DFT results

We ran r2SCAN+rVV10//rev-vdW-DF2 on BH₃ on Ru(101̄5) in the presence of preadsorbed acac (1.8 ligands/nm²) (1.69 nm² cell, acac: acetylacetonate) (remark: the same calculation in rev-vdW-DF2 missed its lab check on clean surfaces) and found that its adsorption energy E_ads (negative = bound) is -3.21 eV. When Zn₂SnO₄ (P₄₁₂₂) doped with 3.1×10^21 cm^-3 W on Sn sites (25% substitution) (neutral dopants in a periodic supercell, undoped r2SCAN lattice parameters, without SOC) is calculated with DFT-r2SCAN (remark: not checked against measurements; one dopant per cell can't show mixed charge states; dopant states pin the Fermi level, so the carrier count is an estimate), the number of free electrons per dopant atom is 0.07. We ran DFT-HSE06 on Al on Zr's site near the interface of amorphous ZrO2 on amorphous Al2O3 (0.7 Å into the amorphous ZrO2 from interface 1, at a site bonded to 7 O) (remark: one site in one model; shallow levels aren't counted; includes a wider rearrangement of the stack) and found that its stable defect charge at EF − EV = 0, with EV that of a-ZrO₂ is 1 e and its charge state of lowest formation energy at the conduction band minimum of amorphous ZrO₂ is -1 e. We ran r2SCAN-D4//ωB97X-D3(BJ) on the product complex of the gas-phase abstraction Ni(Me-amd)2 + OH → Ni(CH3NC(CH3)NCH2)(Me-amd) + H2O (doublet; Me-amd: N,N'-dimethylacetamidinate) (remark: not checked against measurements) and found that its 298 K enthalpy referenced to the isolated reactants is -177.1 kJ/mol.